First-principles data

At the CHGNet 0.3.0 (machine-learned potential) level, MoAlO₄ [Cmmm, No. 65] (remark: doubtful: it relaxed to a cell whose proportions differ from the given one's by over 8%) shows a volume of 10.4 Å³ per atom. At the MACE-MPA-0 (machine-learned potential) level, Cd₄O₂SeS [I4̄, No. 82] shows a shear modulus (Hill average) of 17.31 GPa, a Young's modulus (Hill average) of 47.85 GPa, a highest zone-centre vibration of the computed cell of 399.2 cm⁻¹, an energy of mixing from Cd2OS and Cd2OSe in the I-42d structure of 1.603 meV/atom, a Poisson's ratio (Hill average) of 0.382 and a longitudinal speed of sound in a polycrystal of 3.993 km/s. According to r2SCAN+rVV10, Cr substituting for Mg in Mg2Si [Fm-3m] (1 in 32) has a net spin moment of the cell of 4.004 μB and a largest spin moment on one atom of 3.821 μB. At the HSE06 hybrid DFT level, the (101) MnRh₅In₄ surface [P4/mmm, No. 123] (thickness t = 6.2 Å) shows a computed band gap of 0.00 eV. According to N12, ordered Sr₁.₅Ca₀.₅Al₂O₅ [P1, No. 1] (remark: doubtful: it includes the strain energy of another functional's geometry) has an energy of formation of -2.92 eV per atom. According to r2SCAN+D3(BJ), ordered In₀.₇₅Ga₀.₂₅Te₀.₅Se₀.₅ [Pm, No. 6] has a volume of 31.5 Å³ per atom. According to r2SCAN+SOC, the (100) surface of TaV5C4 [C2/m] (12.3 Å film) has a computed band gap of 0.00 eV. At the r2SCAN meta-GGA level, Ru_Mn[0] in MnRu₂As [Fm3̄m, No. 225] (supercell size: 32 atoms) shows a mean outward shift of the defect site's first shell of neighbours of -0.024 Å and a largest shift of a host atom of 0.024 Å. According to r2SCAN+rVV10, Br_Te in CoTe (cobalt(II) telluride) [P4/nmm, No. 129] (1 out of 16) has a lattice constant a of 3.704 Å, a lattice constant c of 6.035 Å, a mean distance from the doped site to its 4 nearest neighbours of 2.388 Å and a change in volume per atom of -0.510 %. At the HSE06 hybrid DFT level, ScAu₂Zn [Fm3̄m, No. 225] shows a density of states within about 0.4 eV of the Fermi level of 0.392 states/eV per atom. At the r2SCAN meta-GGA level, a (010) film of CaZrO₃ (calcium zirconium oxide) (thickness: approx. 10 Å, indexing: ordered cell) shows an electron affinity of 1.00 eV. At the BEEF-vdW level, Ba_La in LaAu₃As₂ [P1̄, No. 2] (1 out of 4) shows a density of states within about 0.4 eV of the Fermi level of 0.253 states/eV per atom. According to PBEsol+DMFT, Ga substituting for B in FeNiB [Pnma] (25% Ga) has a largest lasting moment of a d shell in the paramagnet of 1.828 μB and a largest instantaneous moment of a d shell of 2.339 μB. According to DFT-LDA, Ti_Sc in ScZr₃O [Pm3̄m, No. 221] (1 out of 8) (remark: doubtful: it includes the strain energy of another functional's geometry) has a substitution energy of 0.07 eV. At the DFT (PBEsol) level, the (110) surface of FeCo5 [P4/mmm] (5.2 Å film) shows a mean distance to the nearest neighbour of 2.424 Å, a distance between the film's outermost nuclei of 3.512 Å and a shortest distance between two atoms of 2.404 Å. Measurements on CdS (P63mc) find a formation enthalpy of -144 kJ/mol, or -0.746 eV/atom (298 K). According to DFT-LDA, CdS (cadmium sulphide) [R3m, No. 160] (remark: doubtful: it includes the strain energy of another functional's geometry) has an energy of formation of -0.66 eV per atom. At the vdW-DF-cx+SOC level, Na₂MnH₆ [Fm3̄m, No. 225] shows a largest spin moment on one atom of 3.022 μB and a largest orbital moment on one atom, in size of 0.002 μB. According to HSE06 hybrid DFT, V_Au[0] (site 2 of 3) in PtAu₃ [C2/m, No. 12] (supercell size: 32 atoms, chemical potential limit: Pt-rich) (remark: doubtful: it includes the strain energy of another functional's geometry) has a defect formation energy of 1.05 eV. At the SevenNet-0 (machine-learned potential) level, Ti₂Cr₂C₃ [C2/m, No. 12] (remark: without LO-TO splitting) shows a top optical phonon of 644 cm⁻¹. According to HISS, Ti₂NAs [R3m, No. 160] has a density of states within about 0.4 eV of the Fermi level of 0.167 states/eV per atom. At the DFT-LDA level, Al substituting for Cd in Pb2CdSn3S6 [P-1] (1 in 4) (remark: doubtful: it includes the strain energy of another functional's geometry) shows a substitution energy of -0.65 eV. At the HSE06 hybrid DFT level, Rb₃TiCl₆ [R3̄, No. 148] shows a volume of 32.8 Å³ per atom. According to HSE06 hybrid DFT, V_O[0] (site 4 of 5) in LiMnPO₅ [P1̄, No. 2] (supercell size: 32 atoms) has a computed widest gap near the Fermi level of 2.743 eV, a computed gap between filled and empty levels of 2.743 eV, a net spin moment of the cell of 0.000 μB and a largest spin moment on one atom of 3.323 μB. At the r2SCAN+rVV10 level, SrV3O7 [Pmmn] shows a largest spin moment on one atom of 0.779 μB. According to HSE06 hybrid DFT, Mn_Co (site 1 of 2) in C14 TaCo₂ [P6₃/mmc, No. 194] (1 out of 24) (remark: doubtful: the cells may be in different spin or electronic states, so their differences needn't come from the stated change) has a substitution energy of 0.40 eV. According to DFT-LDA, the (110) CsZnI₃ surface [C2/m, No. 12] (thickness t = 8.2 Å) has a computed band gap of 3.40 eV. At the BEEF-vdW level, the (110) MoRhPt surface [I4mm, No. 107] (thickness t = 5.8 Å) shows a density of states within about 0.2 eV of the Fermi level of 1.301 states/eV per atom. According to GAM, CrMoFe₈Rh₂ [P4̄m2, No. 115] (remark: doubtful) has a net moment of 2.08 μB per atom. According to HSE06 hybrid DFT, Ti_La (site 1 of 2) in alpha-La₂W₂O₉ (1 out of 4) has a computed widest gap near the Fermi level of 2.356 eV, a computed gap between filled and empty levels of 2.356 eV, a net spin moment of the cell of 1 μB and a largest spin moment on one atom of 0.755 μB. At the r2SCAN meta-GGA level, the (100) MgLaPdSi₂ surface [I4̄m2, No. 119] (thickness t = 12.5 Å) shows a surface energy of 1.44 J/m². At the r2SCAN meta-GGA level, the (110) Mn₄CoAl₅ surface [P4/mmm, No. 123] (thickness t = 3.9 Å) shows a net moment of 1.60 μB per atom. According to optPBE-vdW, Hᵢ[0] in Cs₂MnF₂Cl₄ [I4/mmm, No. 139] (36-atom host supercell, chemical potentials taken from the elemental phases) (remark: doubtful: it includes the strain energy of another functional's geometry) has a defect formation energy of 2.18 eV.